Compound; System; Functional; Remark; Result
clean ruthenium (0001) surface; "reaction MoO2Cl2 → MoO2Cl* + Cl* at a full inhibitor layer of acetic acid (bound by AcOH → C2H3O2* + ½ H2; 7.6 per nm²), less one molecule per cell,, surface cell area 1.57 nm²"; r2SCAN+rVV10; not checked against measurements; reaction energy (from the separated reactants to the adsorbed products) -0.90 eV
elementary step NH₂N* + * → NHN* + H* on Mo(111); -; optB88-vdW//rev-vdW-DF2; not checked against measurements; reaction energy (each species adsorbed separately) -0.34 eV
clean copper (111) surface; "reaction Ru(EtCp)2 → C14H17Ru* + H* (by C-H scission; Ru(EtCp)2 = bis(ethylcyclopentadienyl)ruthenium) at a full inhibitor layer of 1-octanethiol (bound by OctSH → C8H17S* + ½ H2; 6.1 per nm²), less one molecule per cell,, surface cell area 1.48 nm²"; rev-vdW-DF2//r2SCAN+rVV10; "not checked against measurements; a structure isn't fully relaxed; from a constrained structure, not a true saddle"; "transition-state energy (relative to the separated reactants) 3.67 eV; activation barrier (from the adsorbed state) 4.25 eV; shift of the transition-state energy by the inhibitor (inhibited less uninhibited surface, each at its best site) 3.33 eV"
gaseous Mo(MeCp); name: (methylcyclopentadienyl)molybdenum; PBE0-D3(BJ)//ωB97X-D3(BJ); -; "vertical ionization energy 5.96 eV; adiabatic ionization energy 5.57 eV"
the gas-phase dissociation TiCl2Br2 → TiClBr2 + Cl; -; CCSD(T)//ωB97X-D3(BJ); "not checked against measurements; some of this molecule's thresholds have a large triples correction"; bond dissociation energy at 0 K 3.99 eV
adsorbed O adatom on a free-standing single puckered layer of SnSe; -; dielectric-dependent range-separated hybrid r2SCAN; "the same atoms are lower as another defect; an unsure charge correction; such values missed their lab check"; "transition level above valence band (0/-2) 1.24 eV; transition level below conduction band (0/-2) 0.95 eV; transition level relative to the vacuum level (0/-2) -3.84 eV"
Cl-terminated Si(100)-(2×1), one Cl per dimer atom; "etch step (*Si)SiCl3 → *SiCl + SiCl2(g) (SiCl2 leaving; once the site has reacted with 2 Cl2; Ge in place of one of the site's Si neighbours), 1.18 nm² supercell"; r2SCAN+rVV10; "this method missed its lab check on barriers; includes the strain of a crowded layer"; "activation barrier 0.92 eV; reverse barrier (from the adsorbed products) 0.23 eV; overall barrier (largest rise from any state to a later one, desorption included) 0.93 eV"
CsCl-type RuAl(110) / NaCl-type TaN(111) (11 atomic planes, Ta-terminated) / CsCl-type RuAl(110) junction; stack listed bottom to top, 8:12:8 surface unit cells, maximum strain 3%, twist between close-packed rows of successive crystals 7° then 7°; DFT (PBEsol); "the same calculation in r2SCAN missed its lab check; an idealized interface; a layer is distorted or partly rebuilt"; work of adhesion (between the TaN and the upper RuAl) 5.30 J/m²
reaction cyclo[CH2CH2CH2CH2CH2]* → cyclo[CH2CH2CH2CH2CH]* + H* on Si-terminated TiSi(210) (axes b < c < a); -; harmonic transition-state theory on r2SCAN+rVV10//rev-vdW-DF2; the same calculation in rev-vdW-DF2 missed its lab check on barriers; "log10 of the forward rate constant in s⁻¹ (200 °C) 2.3; log10 of the forward rate constant in s⁻¹ (300 °C) 3.9; log10 of the forward rate constant in s⁻¹ (400 °C) 5.0; log10 of the backward rate constant in s⁻¹ (300 °C, per site at unit coverages) 7.7; log10 of the reaction probability per collision from the gas (300 °C) -7.4"
HfCl4 adsorbed on Pt(111), with a quarter layer of O in fcc hollows (2×2); coverage 0.94 per nm², intact; r2SCAN+rVV10; a bond of the surface opens; "net Bader charge on the adsorbate 0.31 e; work function change on adsorption 0.25 eV"
gaseous Ru(O2CH)3⁻; singlet, anion of: tris(formato)ruthenium; PBE0-D3(BJ)//ωB97X-D3(BJ); -; electronic energy of the triplet relative to the singlet 0.12 eV
gaseous AlMe2(OEt)⁻; doublet, anion of: ethoxodimethylaluminium; ωB97X-D3(BJ); the ion is at best metastable; "Al-C distance (center to ligand) 2.009 Å; Al-O distance 1.777 Å; C-Al-C angle 113 degrees; smallest C-Al-O angle 107 degrees; largest C-Al-O angle 110 degrees"